First-principles data

Calculations on an O atom (bonded to 2 Ga and 2 Zn; 3.53 Å from the defect) at interstitial H (charge -1; as a hydroxyl; nearest metals Ga at 2.4 Å, Zn at 2.5 Å, In at 2.6 Å, Zn at 2.8 Å and Zn at 2.8 Å) in amorphous indium gallium zinc oxide with an atomic ratio of In:Ga:Zn = 1:3:2 with r²SCAN (remark: such values missed their lab check; a learned potential made the glass; metals trap two of the electrons, and in HSE06 such forms are almost never as stable as charge +1) yield a ¹⁷O QCC (C_Q) of 2.81 MHz and a η (EFG) of 0.03. Calculations on an O atom (bonded to 2 Ga and 1 Zn; 3.01 Å from the defect) at an O vacancy (charge 0; the missing O was bonded to 2 In, 1 Ga and 1 Zn; nearest metals Zn at 1.7 Å, In at 2.1 Å, In at 2.1 Å, Ga at 2.5 Å and In at 3.3 Å) in amorphous In-Ga-Zn oxide (In:Ga:Zn = 1:2:1) with r²SCAN (remark: such values missed their lab check; a learned potential made the glass) yield a ¹⁷O QCC (C_Q) of 6.07 MHz and a η (EFG) of 0.51. Calculations on an O atom (bonded to 1 In and 2 Ga; 3.72 Å from the defect) at interstitial H (charge -1; as a hydroxyl; nearest metals Ga at 2.3 Å, In at 2.7 Å, Zn at 2.7 Å, In at 2.9 Å and In at 3.0 Å) in amorphous indium gallium zinc oxide with an atomic ratio of In:Ga:Zn = 2:1:3 with r²SCAN (remark: such values missed their lab check; a learned potential made the glass; the structure isn't a minimum in HSE06; it may ionize in a larger cell; metals trap two of the electrons, and in HSE06 such forms are almost never as stable as charge +1) yield a ¹⁷O QCC (C_Q) of 3.76 MHz and a η (EFG) of 0.28. With HSE06 on r2SCAN geometries, we obtain for an O atom (bonded to 3 In and 1 Zn at 2.14 to 2.30 Å) in amorphous In-Zn oxide (In:Zn = 2:1) (defect-free, quenched sample 3) (remark: such values missed their lab check; a learned potential made the glass) a ¹⁷O QCC (C_Q) of 4.17 MHz. With r²SCAN, we obtain for an O atom (bonded to 3 In; 3.54 Å from the defect) at interstitial H (charge -1; as H on metal; nearest metals Ga at 1.7 Å, In at 1.9 Å, Zn at 2.8 Å, Zn at 2.9 Å and Zn at 3.2 Å) in amorphous indium gallium zinc oxide with an atomic ratio of In:Ga:Zn = 1:1:2 (remark: such values missed their lab check; a learned potential made the glass; usually not the lowest form at this charge) a ¹⁷O QCC (C_Q) of 5.84 MHz and a η (EFG) of 0.34. With r²SCAN, we obtain for an O atom (bonded to 2 Ga and 1 Zn; to 2 Ga and 2 Zn without the defect; 3.43 Å from the defect) at an O vacancy (charge +2; the missing O was bonded to 2 Ga and 1 Zn; nearest metals Zn at 2.1 Å, Ga at 2.1 Å, Ga at 2.5 Å, Ga at 3.1 Å and Ga at 3.7 Å) in a-GaZnO (Ga:Zn = 1:1) (remark: such values missed their lab check; a learned potential made the glass; includes a lasting rearrangement of the glass; the sign means little, as η is near 1) a ¹⁷O QCC (C_Q) of 3.94 MHz and a η (EFG) of 0.91. With HSE06 on r2SCAN geometries, we obtain for an O atom (bonded to 2 In and 1 Ga; 3.63 Å from the defect) at interstitial H (charge -1; as H on metal; nearest metals Ga at 1.6 Å, In at 1.9 Å, Ga at 2.9 Å, Ga at 3.3 Å and In at 3.6 Å) in a-InGaO (In:Ga = 1:2) (remark: such values missed their lab check; a learned potential made the glass; usually not the lowest form at this charge) a ¹⁷O QCC (C_Q) of 5.42 MHz. With r²SCAN, we obtain for an O atom (neighbours Zn at 2.02 Å (which has 4 O), In at 2.12 Å (5 O), Zn at 2.16 Å (5 O), In at 2.19 Å (4 O); 2.85 Å from the defect) at an O vacancy (charge 0; the missing O was bonded to 2 In and 1 Zn; nearest metals Zn at 1.6 Å, In at 1.7 Å, In at 1.8 Å, In at 3.3 Å and Zn at 3.6 Å) in a-InZnO (In:Zn = 1:2) (remark: such values missed their lab check; a learned potential made the glass) a ¹⁷O QCC (C_Q) of 3.14 MHz and a η (EFG) of 0.11. With LAK on r2SCAN geometries, we obtain for an O atom (bonded to 3 Ga; 2.71 Å from the defect) at an O vacancy with one H 2.4 Å away (charge -1; as H on metal; the missing O was bonded to 2 Ga and 1 Zn; the metals nearest to the vacant site are Ga at 1.5 Å, Zn at 1.7 Å, Ga at 2.1 Å, Ga at 2.6 Å and Ga at 2.9 Å) in amorphous Ga-Zn oxide (Ga:Zn = 5:1) (remark: such values missed their lab check; a learned potential made the glass; metals trap two of the electrons) a ¹⁷O QCC (C_Q) of 5.97 MHz. With r²SCAN, we obtain for an O atom (of a hydroxyl; neighbours Ga at 1.87 Å (which has 5 O), Ga at 1.98 Å (5 O); H at 0.964 Å; 0.96 Å from the defect) at interstitial H (charge +1; as a hydroxyl; nearest metals Ga at 2.5 Å, Ga at 2.5 Å, Ga at 2.8 Å, Ga at 2.8 Å and In at 3.0 Å) in amorphous indium gallium zinc oxide with an atomic ratio of In:Ga:Zn = 1:4:1 (remark: such values missed their lab check; a learned potential made the glass) a ¹⁷O QCC (C_Q) of -6.95 MHz and a η (EFG) of 0.47. With r²SCAN, we obtain for an O atom (bonded to 2 Ga and 1 Zn; 2.34 Å from the defect) at interstitial H (charge +1; as a hydroxyl; nearest metals Zn at 2.4 Å, Ga at 2.4 Å, Ga at 2.6 Å, Zn at 2.6 Å and Ga at 2.8 Å) in a-GaZnO (Ga:Zn = 2:1) (remark: such values missed their lab check; a learned potential made the glass; includes a lasting rearrangement of the glass) a ¹⁷O QCC (C_Q) of 5.97 MHz and a η (EFG) of 0.34. Calculations on an O atom (bonded to 3 In; 2.56 Å from the defect) at interstitial H (charge -1; as H on metal; nearest metals In at 1.8 Å, In at 1.9 Å, In at 3.0 Å, In at 3.1 Å and In at 3.1 Å) in a-InGaO (In:Ga = 3:1) with HSE06 on r2SCAN geometries (remark: such values missed their lab check; a learned potential made the glass; usually not the lowest form at this charge) yield a ¹⁷O QCC (C_Q) of 3.07 MHz. With r²SCAN, we obtain for an O atom (bonded to 1 In and 3 Zn at 1.89 to 2.21 Å) in a-InZnO (In:Zn = 1:1) (defect-free, quenched sample 5) (remark: such values missed their lab check; a learned potential made the glass) a ¹⁷O QCC (C_Q) of 2.39 MHz and a η (EFG) of 0.33. With LAK on r2SCAN geometries, we obtain for an O atom (neighbours Ga at 1.92 Å (which has 4 O), Ga at 2.00 Å (4 O), Ga at 2.01 Å (5 O), Ga at 2.34 Å (5 O); 2.07 Å from the defect) at an O vacancy (charge +2; the missing O was bonded to 3 Ga; nearest metals Ga at 1.7 Å, Ga at 2.1 Å, Ga at 2.8 Å, Ga at 3.1 Å and Ga at 3.6 Å) in amorphous Ga2O3 (remark: such values missed their lab check; a learned potential made the glass; includes a lasting rearrangement of the glass) a ¹⁷O QCC (C_Q) of -4.12 MHz and a η (EFG) of 0.74. Calculations on an O atom (bonded to 2 In, 1 Ga and 1 Zn at 1.90 to 2.47 Å) in amorphous indium gallium zinc oxide with an atomic ratio of In:Ga:Zn = 2:3:1 (defect-free, quenched sample 8) with HSE06 on r2SCAN geometries (remark: such values missed their lab check; a learned potential made the glass) yield a ¹⁷O QCC (C_Q) of -3.18 MHz. With r²SCAN, we obtain for an O atom (bonded to 2 In and 2 Ga at 1.85 to 2.49 Å) in a-InGaO (In:Ga = 1:1) (defect-free, quenched sample 7) (remark: such values missed their lab check; a learned potential made the glass) a ¹⁷O QCC (C_Q) of 3.48 MHz and a η (EFG) of 0.52. With r²SCAN, we obtain for an O atom (bonded to 1 In and 2 Ga; 2.76 Å from the defect) at an O vacancy (charge 0; the missing O was bonded to 1 In and 2 Ga; nearest metals Ga at 1.4 Å, In at 1.7 Å, Ga at 2.6 Å, Ga at 3.5 Å and Ga at 3.5 Å) in a-InGaO (In:Ga = 1:5) (remark: such values missed their lab check; a learned potential made the glass; includes a lasting rearrangement of the glass) a ¹⁷O QCC (C_Q) of 4.53 MHz and a η (EFG) of 0.49. Calculations on an O atom (bonded to 1 In and 3 Zn; 3.04 Å from the defect) at an O vacancy holding one H (charge +1; as H on metal; the missing O was bonded to 1 In and 2 Zn; nearest metals Zn at 1.9 Å, Zn at 2.0 Å, In at 2.1 Å, In at 3.3 Å and Ga at 3.4 Å) in amorphous indium gallium zinc oxide with an atomic ratio of In:Ga:Zn = 3:1:2 with LAK on r2SCAN geometries (remark: such values missed their lab check; a learned potential made the glass) yield a ¹⁷O QCC (C_Q) of 2.74 MHz. Calculations on an O atom (bonded to 1 In, 1 Ga and 1 Zn at 1.82 to 2.12 Å) in amorphous indium gallium zinc oxide with an atomic ratio of In:Ga:Zn = 2:1:2 (defect-free, quenched sample 7) with r²SCAN (remark: such values missed their lab check; a learned potential made the glass) yield a ¹⁷O QCC (C_Q) of 5.30 MHz and a η (EFG) of 0.26. Calculations on an O atom (bonded to 1 In, 1 Ga and 1 Zn; to 1 In, 2 Ga and 1 Zn without the defect; 2.70 Å from the defect) at interstitial H (charge -1; as H on metal; nearest metals Zn at 1.6 Å, In at 1.9 Å, Zn at 2.5 Å, Ga at 3.5 Å and Ga at 3.5 Å) in amorphous InGaZnO4 with r²SCAN (remark: such values missed their lab check; a learned potential made the glass; usually not the lowest form at this charge; the sign means little, as η is near 1) yield a ¹⁷O QCC (C_Q) of 4.20 MHz and a η (EFG) of 0.92. Calculations on an O atom (bonded to 4 In; 2.50 Å from the defect) at an O vacancy with one H 2.8 Å away (charge -1; as H on metal; the missing O was bonded to 3 In; the metals nearest to the vacant site are In at 1.5 Å, In at 1.9 Å, In at 2.3 Å, In at 2.8 Å and In at 3.4 Å) in a-InZnO (In:Zn = 5:1) with LAK on r2SCAN geometries (remark: such values missed their lab check; a learned potential made the glass; metals trap two of the electrons, and in HSE06 such forms are almost never as stable as charge +1) yield a ¹⁷O QCC (C_Q) of -1.75 MHz. With LAK on r2SCAN geometries, we obtain for an O atom (bonded to 4 In; 3.56 Å from the defect) at an O vacancy (charge +2; the missing O was bonded to 2 In and 1 Ga; nearest metals Ga at 2.0 Å, In at 2.0 Å, In at 2.5 Å, In at 3.4 Å and In at 3.4 Å) in a-InGaO (In:Ga = 2:1) (remark: such values missed their lab check; a learned potential made the glass) a ¹⁷O QCC (C_Q) of -2.63 MHz. With LAK on r2SCAN geometries, we obtain for an O atom (bonded to 3 Ga; 2.48 Å from the defect) at interstitial H (charge -1; as a hydroxyl; nearest metals Ga at 2.3 Å, Ga at 2.6 Å, Zn at 2.6 Å, Ga at 2.7 Å and In at 2.9 Å) in amorphous indium gallium zinc oxide with an atomic ratio of In:Ga:Zn = 3:2:1 (remark: such values missed their lab check; a learned potential made the glass; it may ionize in a larger cell; metals trap two of the electrons, and in HSE06 such forms are almost never as stable as charge +1) a ¹⁷O QCC (C_Q) of 5.20 MHz. With LAK on r2SCAN geometries, we obtain for an O atom (bonded to 3 In; 3.28 Å from the defect) at an O vacancy holding one H (charge +1; as H on metal; the missing O was bonded to 4 In; nearest metals In at 2.0 Å, In at 2.5 Å, In at 2.6 Å, In at 3.4 Å and In at 4.2 Å) in amorphous indium gallium zinc oxide with an atomic ratio of In:Ga:Zn = 10:1:1 (remark: such values missed their lab check; a learned potential made the glass) a ¹⁷O QCC (C_Q) of 3.79 MHz.